Computed values

With r²SCAN, we obtain for a Zr8Pd3Zn(001) slab (space group P4/mmm, #123) (terminated by a half-occupied layer of Pd, with Zr, Zr, Pd, Zr, Zr and Zn beneath) a work function of 4.28 eV.

Calculations on the copper–gallium complex (CuGa–GaAs) in GaAs with r²SCAN (remark: Cu_Ga–Ga_As can rearrange into a lower defect) yield a trap level Et − Ev (0/−) of 0.26 eV and a trap level Et − Ev (−/2−) of 0.51 eV.

Calculations on the (131) surface of FePt2 (space group Cmcm) (ending in FePt2 over FePt2) with r²SCAN yield a work function of 5.21 eV.

With r²SCAN with HSE06 band edges, we obtain for N on O's site in Li2O2 (space group P-62m) (site 2e at 0 0 0.31, in equilibrium with the phases into which the crystal would decompose) an E_f(q = +1, EF = E_VBM) of 2.40 eV, an E_f(q = 0, EF = E_VBM) of 3.37 eV and an E_f(q = -1, EF = E_VBM) of 5.37 eV.

With r²SCAN+rVV10, we obtain for a C5H10CuO6(10-1) slab (space group P21, #4) (terminated by H (out of H3O4), with H2O4 (out of H3O4) and H beneath) an energy separation of unfilled surface states below the conduction-band bottom of 0.27 eV and a direction-averaged surface stress (tensile positive) of 0.4 N/m.

With r²SCAN with HSE06 band edges, we obtain for a missing cadmium atom (VCd) in BeCdGe2P4 (space group I-4, #82) (remark: further charges may be stable) a trap level Et − Ev (+/0) of 0.52 eV, a trap depth Ec − Et (+/0) of 1.19 eV, a trap level Et − Ev (0/2−) of 0.64 eV and a trap depth Ec − Et (0/2−) of 1.07 eV.

Calculations on a SrIrPdGaSn(001) slab (space group P4/nmm, #129) (terminated by a half-occupied layer of Sr, with Ir beneath) with r²SCAN yield a work function of 2.64 eV.

With r²SCAN+rVV10 with HSE06 band edges, we obtain for interstitial Ga in CaGa2Se4 (space group I422) (in the growth that favours it most) an E_f(q = +3, EF = E_VBM) of -0.64 eV, an E_f(q = +2, EF = E_VBM) of -0.54 eV, an E_f(q = +1, EF = E_VBM) of -0.37 eV and an E_f(q = 0, EF = E_VBM) of 2.23 eV.

With r²SCAN, we obtain for a Sc9Te2(010) slab (space group Cmc21, #36) (terminated by 2 Sc (out of 3 Sc), with Sc, 2 Te, Sc, 3 Sc, Sc, Sc, 3 Sc, 3 Sc, Sc, Sc and 3 Sc beneath) a work function of 3.25 eV.

Calculations on a Sc3Se(010) slab (space group Cmcm, #63) (Se-terminated, with 2 Sc beneath) with r²SCAN yield a work function of 3.50 eV.

Calculations on a random solid solution of V0.25Ti0.75O2 (space group Pmma, #51) with r²SCAN+U yield a formation energy from the elements of -3.07 eV/atom.

With r²SCAN+rVV10, we obtain for a K2NaGaP2(011) slab (space group Ibam, #72) (P-terminated, with K beneath) a filled surface-state position with respect to the VB maximum of 0.21 eV and a direction-averaged surface stress (tensile positive) of 0.2 N/m.

With HSE06, we obtain for Se vacancy in Cd2ZnSe3 (space group Imm2) (site 2b at 0 0.5 0.72) a trap level Et − Ev (2+/0) of 1.25 eV and a trap depth Ec − Et (2+/0) of 0.46 eV.

With r²SCAN, we obtain for a BaZr(BO3)2(01-12) slab (space group R-3c, #167) (O-terminated, with a half-occupied layer of Ba and B beneath, from the bulk band edges) an IP of 6.32 eV.

With r²SCAN with HSE06 band edges, we obtain for a nitrogen interstitial (N_i) in Sr5Ti2N6 (space group C2/c, #15) a trap level Et − Ev (+/0) of 0.67 eV, a trap depth Ec − Et (+/0) of 1.92 eV, a trap level Et − Ev (0/−) of 1.62 eV, a trap depth Ec − Et (0/−) of 0.97 eV, a trap level Et − Ev (−/3−) of 2.22 eV and a trap depth Ec − Et (−/3−) of 0.37 eV.

Calculations on a hcp Co(10-11) slab (space group P63/mmc, #194) (Co-terminated, with Co beneath) with r²SCAN yield a sphere-integrated magnetic moment of the topmost cobalt atoms of 2.06 μ_B.